Calculated properties

Compound	Space group	System	Functional	Remark	Result
clean W(110) surface	-	HfCl4 adsorbed on a full inhibitor layer of thiophene (bound by thiophene → C4H4S*; 2.7 per nm²), less one molecule per cell,, A = 1.48 nm² per cell	optB88-vdW//r2SCAN+rVV10	not checked against measurements	E$_{ads}$ of the molecule (negative = bound) -2.29 eV
conversion of adsorbed CH$_{3}$N(CH$_{2}$)NH$_{2}$ and adsorbed oxygen into adsorbed CH$_{3}$N(CH)NH$_{2}$ and adsorbed OH on Ru(0001)	-	-	rev-vdW-DF2	-	carbon-hydrogen distance in the activated complex (bond being broken) 1.53 Å; forming H-O bond distance at the TS 1.28 Å; ν‡ (magnitude of the imaginary frequency, fixed slab) 1549 cm^-1; net charge on the adsorbate at the saddle point (Bader partitioning) -0.92 e; change in forward activation energy on including zero-point energy -0.18 eV
quartz (O$_{2}$Si)	P3$_{2}$21	$\mathrm{Al_{Si}}$–$\mathrm{F_{O}}$ pair, charge +1, spin 1/2, about C1 symmetry, nucleus: Al with 3 O at 1.65 to 1.72 Å and 1 F at 1.81 Å, part of the defect, 1.72 Å from the atom with the most spin	HSE06	HSE06, which gave the structure, may spread the hole too far; the isotropic part lacks core polarization	a$_{iso}$(²⁷Al) -37.9 MHz; ²⁷Al dipolar hyperfine coupling b (A$_{∥}$ = a$_{iso}$ + 2b) 0.96 MHz
gas-phase dissociative electron attachment e⁻ + GeEtCl2 → GeEtCl + Cl⁻	-	-	PBE0-D3(BJ)//ωB97X-D3(BJ)	not checked against measurements	thermochemical threshold at 0 K -0.72 eV
amorphous phase of InGaZnO$_{4}$ (270 K/ps quench)	-	24 Zn atoms, defect-free, melt-quenched sample 2	HSE06 on r2SCAN geometries	such values missed their lab check; a learned potential made the glass	average absolute nuclear quadrupole coupling constant C_Q of ⁶⁷Zn across all sites 26.9 MHz; average absolute nuclear quadrupole coupling constant (C_Q) of ⁶⁷Zn for the 19 sites with 4-fold oxygen coordination 25.0 MHz; average absolute nuclear quadrupole coupling constant (C_Q) of ⁶⁷Zn for the 3 sites with 5-fold oxygen coordination 22.6 MHz
bixbyite In$_{2}$O$_{3}$	-	$\mathrm{F_{i}}$, charge -1, atom: F with 4 In at 2.23 to 2.44 Å and 6 O at 2.45 to 2.55 Å, part of the defect	PBEsol ΔSCF on r2SCAN geometries	such values missed their lab check, which had only other elements	F 1s core-level shift with respect to F_O in the +1 charge state -1.96 eV
monoclinic HfO2	P21/c	P on O's site, charge +1, on the O site with 3 Hf at 2.04 to 2.14 Å	r²SCAN	such values missed their lab check	O 1s E$_{B}$(defective) − E$_{B}$(pristine) in the initial-state picture for an atom 3.0 Å from the defect centre 0.11 eV; O 1s binding energy shift from the defect-free crystal in the initial-state approximation, for one atom 3.3 Å from the defect centre (lower value of 2 site types at this distance) 0.08 eV; initial-state chemical shift of the oxygen 1s binding energy, referenced to the perfect lattice, for the atom with the higher value of 2 distinct kinds lying 3.3 Å from the centre of the defect 0.28 eV; O 1s E$_{B}$(defective) − E$_{B}$(pristine) in the initial-state picture for an atom 3.4 Å from the defect centre 0.19 eV; O 1s E$_{B}$(defective) − E$_{B}$(pristine) in the initial-state picture for an atom 3.8 Å from the defect centre 0.38 eV; O 1s E$_{B}$(defective) − E$_{B}$(pristine) in the initial-state picture for an atom 4.0 Å from the defect centre 0.38 eV
beta-N$_{4}$Si$_{3}$	-	$\mathrm{Os_{Si}}$, net spin moment: 2 μB for charge -4, 1 μB for charge -5, metastable defect configuration for charge -4	HISS	one charge is never the lowest (negative U); an unsure charge correction; such barriers missed their lab check, and real ones can be far lower	Marcus barrier for electron capture in charge state -4 0.36 eV
cubic diamond (C)	-	$\mathrm{Al_{C}}$, charge 0, spin 1/2, about C3v symmetry, nucleus: C with 3 C at 1.50 to 1.52 Å and 1 Al at 1.77 Å, 2.92 Å from the atom with the most spin, mean of 3 alike	r2SCAN on HSE06 geometries	in a test radical the isotropic part was over 25% off the all-electron value	isotropic ¹³C hyperfine coupling constant 3.25 MHz; b(¹³C) (where A∥ = a + 2b) 4.24 MHz
Si-H oxidation of Si(OH)F$_{2}$-H by H$_{2}$O$_{2}$(aq)	-	stepwise oxidation mechanism, 3 additional explicit waters, etchant concentration 1 mol/L	ωB97M-V/SMD//B3LYP-D4	this method missed its lab check; in ωB97M-V/SMD it lies below a neighboring minimum, so is no barrier from that side	Gibbs free energy difference ΔG at 25 °C of transition state 1 (Si-O formation accompanied by H transfer) with respect to the sum of the isolated reactants 35.5 kJ/mol
isolated neutral Ti–Ru atom pair	-	lowest-lying state found, measured from the free-atom dissociation limit	scalar-relativistic CCSD(T)	not checked against measurements	interaction potential at an internuclear distance of 0.7 Å 526.4 eV; interaction potential at an internuclear distance of 0.8 Å 294.3 eV; interaction potential at an internuclear distance of 0.9 Å 168.0 eV; interaction potential at an internuclear distance of 1 Å 97.21 eV; interaction potential at an internuclear distance of 1.1 Å 55.50 eV; interaction potential at an internuclear distance of 1.2 Å 30.03 eV
Rh(111) with adsorbed BHCl$_{2}$	-	-	r2SCAN+rVV10//rev-vdW-DF2	the same calculation in rev-vdW-DF2 missed its lab check; the slab's lower magnetic state isn't used	adsorption energy E$_{ads}$ (negative = bound) -2.18 eV; energy of formation from HCl(g), BH$_{3}$(g) and H$_{2}$(g) -3.95 eV
gas-phase EI fragmentation TaO$_{2}$F + e⁻ → [TaOF]⁺ + O + 2e⁻	-	-	B2GP-PLYP-D3(BJ)//ωB97X-D3(BJ)	not checked against measurements	thermochemical threshold at 0 K 14.98 eV
free-standing (101)-cut membrane of rutile-structured TiO$_{2}$ (P42/mnm) comprising 3 cationic layers	-	bare surfaces	r2SCAN+rVV10	not checked against measurements	mean cation Bader charge Q$_{B}$ in cation layer 1 from the surface, averaged over the upper and lower faces 2.29 e; mean cation Bader charge Q$_{B}$ in cation layer 2 from the surface, averaged over the upper and lower faces 2.36 e
gas-phase dissociation PH2(NMe2) → PH(NMe2) + H	-	-	B2GP-PLYP-D3(BJ)//ωB97X-D3(BJ)	not checked against measurements	ΔE$_{diss}$(0 K) 3.04 eV
reaction Ti(CH3CH(CH3)O)2(NH)* + H* → Ti(CH3CH(CH3)O)(NH)* + CH3CH(CH3)OH* on N/Ti-terminated TiN(100)	-	-	r2SCAN+rVV10//rev-vdW-DF2	the same calculation in rev-vdW-DF2 missed its lab check; the saddle is only one stage's, and another may be higher; DFT didn't follow the whole path	reaction barrier referenced to the separately adsorbed reactants 1.69 eV